DFT results

| formula | space group | system | theory | remark | result |
|---|---|---|---|---|---|
| VPt6Pd | P4/mmm | - | MS1 | - | electronic DOS in a window of about ±0.4 eV centered on the Fermi energy 0.989 states/eV per atom |
| In2 Te1(001) | C2/m | film 12.4 angstroms in thickness | DFT-PBEsol | doubtful | E_vac − EF 4.32 eV |
| Bi1 Pd4 Pt1(010) | C2/m | film 8.5 angstroms in thickness | DFT-HSE06 | - | theoretical energy band gap 0.00 eV |
| ScZr2Zn3 | P4/mmm | neutral Zn vacancy (next to 4 Sc and 4 Zr), 24-atom cell, from the pure elements | DFT-r2SCAN | - | E_f 1.93 eV |
| Hf1 La1 O14 Y3 Zr3 | R-3m | - | DFT-PBEsol | - | average electron effective mass 0.72 m₀ |
| Ti2Nb5Mo | I4/mmm | W substituting for Nb (14-fold site), 1 in 20 | SevenNet-l3i5 (machine-learned potential) | - | substitutional energy -0.12 eV |
| Cd3 Hg1 Mg2 Te6 | P-4m2 | neutral vacant Te site (Va_Te) (site 2 of 3), 24 atoms/cell | DFT-HSE06 | - | theoretical largest spacing between adjacent energy levels near the Fermi level 1.505 eV; theoretical ε(lowest unoccupied) − ε(highest occupied) 1.505 eV |
| Au2 O3 Si1 | Cc | - | DFT-PBEsol | - | optical absorption threshold at 10 per micron 2.688 eV; optical reflectance for 589 nm light 21.98 %; RI at 589 nm 2.755; k at 589 nm 0.155; RI at 193 nm 1.910; k at 193 nm 1.084 |
| Ag4 Hg2 S1 Se3 Sn2 Te4 | Cm | - | DFT-PBEsol | - | cell volume per atom 29.6 Å3/atom |
| Mn1 Mo1 P2(11-20) | P63/mmc | film 8.0 angstroms in thickness | DFT-PBEsol | doubtful | average distance from each atom to its closest neighbor 2.235 Å; distance between the top and bottom atomic planes of the slab 6.683 Å; shortest nearest-neighbor distance 2.110 Å |
| Fe2RhPd | P4/mmm | Au substituting for Pd, 1 in 8 | DFT-PBEsol | - | lattice parameter a 2.700 Å; lattice parameter c 7.111 Å; ⟨dNN⟩ (dopant site, 12-fold coordination) 2.690 Å; ΔV_atom/V_atom 0.534 % |
| As1 P1 | - | substitutional Ge impurity at the As site (Ge_As) in a sheet, x_Ge = 6.25% | DFT (LDA) | - | E_vac − E_CBM 5.01 eV |
| Ca1 P1 Pd1 | Pmc21 | - | DFT-PBEsol | - | formation energy -1.06 eV/atom |
| CdSe (cadmium(II) selenide) | Pmmn | substitutional S impurity at the Se site (S_Se) (site 1 of 2), 1 out of 12 | DFT-r2SCAN | - | lattice parameter a 4.331 Å; b-axis lattice constant 13.42 Å; lattice parameter c 6.384 Å; ⟨dNN⟩ (dopant site, 4-fold coordination) 2.546 Å; ΔV_atom/V_atom -1.544 % |
| Mo1 Nb1 S2 Se2 | P-6m2 | neutral antisite Se on the Mo sublattice (Se_Mo), 24 atoms/cell | r2SCAN+D3(BJ) | - | average displacement of first-nearest-neighbor atoms away from the defect site 0.111 Å; maximum host-atom displacement 0.167 Å |
| Ca3Fe3Si2SbO14 | P321 | neutral Si vacancy, 46-atom cell | DFT-PBEsol | not the ground state; doubtful | net spin magnetic moment per cell 26 μ_B; maximum local spin moment 3.700 μ_B |